Simulation summary

According to HSE06 ΔSCF on r²SCAN geometries, the N–H complex (N_O–H_i) in alpha-SnO (charge 0, atom: Sn with 1 N at 2.18 Å and 3 O at 2.18 to 2.28 Å, 2.2 Å from the defect) (remark: such values missed their lab check, which had only other elements) has a core-level Sn 3d binding-energy shift (relative to the perfect crystal) of -0.27 eV.

At the r²SCAN ΔSCF level, the C–Sn complex (CO–SnGa) in β-Ga2O3 (charge +1, on the O site with 3 Ga at 1.84 to 1.94 Å and the Ga site with 6 O at 1.94 to 2.07 Å, atom: Sn with 5 O at 2.05 to 2.20 Å and 1 C at 2.09 Å, part of the defect) (remark: such values missed their lab check, which had only other elements) shows a core-level Sn 3d binding-energy shift (relative to Sn on Ga's site at charge +1) of -0.53 eV, an initial-state part of the Sn 3d shift (relative to Sn on Ga's site at charge +1) of -0.34 eV and a final-state (screening) part of the Sn 3d shift (relative to Sn on Ga's site at charge +1) of -0.19 eV.

At the HSE06 ΔSCF on r²SCAN geometries level, Sn on Hf's site next to Zr on Hf's site in monoclinic HfO2 in P21/c (charge -2, atom: Sn with 7 O at 2.14 to 2.60 Å, part of the defect) (remark: such values missed their lab check, which had only other elements) shows a core-level Sn 3d binding-energy shift (relative to Sn on Hf's site at charge 0) of -2.46 eV.